Simulation summary

Hf4FeGa (space group P4/mcc), Al substituting for Ga, 1 in 4 | TASK | density of states N(E) averaged over approximately E_F ± 0.4 eV 0.832 states/eV per atom
Sc2Pd2Sn (space group R-3m) | r²SCAN | density of states N(E) averaged over approximately E_F ± 0.4 eV 0.307 states/eV per atom
Pd3Cu3In2 (space group Pmmm), Ag substituting for Pd (site 2 of 3), 1 in 12 | r²SCAN | density of states N(E) averaged over approximately E_F ± 0.4 eV 0.327 states/eV per atom
MnAl (space group P4/mmm), indium dopant on an aluminum site (InAl), substitution level 1/16 | HSE | density of states N(E) averaged over approximately E_F ± 0.4 eV 0.431 states/eV per atom | DOS spin polarization near E_F -47.19 % | cell spin magnetic moment 54.11 μ_B | maximum atom-resolved spin moment 3.589 μ_B
A15 Nb3In, titanium dopant on a niobium site (TiNb), substitution level 1/24 | r²SCAN+SOC (remark: doubtful: the cells may differ in a second way, such as a distortion that only some of them made, so their differences needn't come from the stated change) | density of states N(E) averaged over approximately E_F ± 0.4 eV 1.163 states/eV per atom
Y2CoIn8 (space group Cmmm), hafnium dopant on an yttrium site (HfY), substitution level 1/6 | HISS | density of states N(E) averaged over approximately E_F ± 0.4 eV 0.307 states/eV per atom
Mn2CoGe (space group F-43m), rhodium dopant on a germanium site (RhGe), substitution level 1/8 | r²SCAN+rVV10 | density of states N(E) averaged over approximately E_F ± 0.4 eV 0.477 states/eV per atom | DOS spin polarization near E_F -5.87 % | cell spin magnetic moment 67.09 μ_B | maximum atom-resolved spin moment 3.660 μ_B
MgLaSn (space group P63/mmc), neutral lanthanum vacancy defect (VLa) (site 1 of 2), supercell size: 36 atoms | HSE | density of states N(E) averaged over approximately E_F ± 0.4 eV 0.439 states/eV per atom
Co2HfSi2 (space group I4/mmm), indium dopant on a hafnium site (InHf), with 11.1% indium | HSE | density of states N(E) averaged over approximately E_F ± 0.4 eV 0.277 states/eV per atom
NiCuSn6 (space group R-3), Pd substituting for Ni, 1 in 4 | rVV10 | density of states N(E) averaged over approximately E_F ± 0.4 eV 0.454 states/eV per atom
BaGe3 (space group I4/mmm) | GGA-PBEsol | density of states N(E) averaged over approximately E_F ± 0.4 eV 0.401 states/eV per atom
BaIrIn4 (space group Pmma), aluminum dopant on an indium site (AlIn) (next to 2 Ir), substitution level 1/16 | r²SCAN+SOC | density of states N(E) averaged over approximately E_F ± 0.4 eV 0.344 states/eV per atom
Si5CGe4 (space group P1), arsenic dopant on a germanium site (AsGe) (site 4 of 4), substitution level 1/12 | rMS-RPBEl | density of states N(E) averaged over approximately E_F ± 0.4 eV 0.098 states/eV per atom
gamma TiAl, rhodium dopant on a titanium site (RhTi), with 12.5% rhodium | GGA-PBEsol | density of states N(E) averaged over approximately E_F ± 0.4 eV 0.905 states/eV per atom
PuB12 (space group Fm-3m) | OFR2 | density of states N(E) averaged over approximately E_F ± 0.4 eV 0.191 states/eV per atom | DOS spin polarization near E_F -1.73 % | maximum atom-resolved spin moment 4.216 μ_B
InAl5 (space group P4/mmm), neutral aluminum vacancy defect (VAl) (site 3 of 3), supercell size: 54 atoms | HSE (remark: doubtful) | density of states N(E) averaged over approximately E_F ± 0.4 eV 0.324 states/eV per atom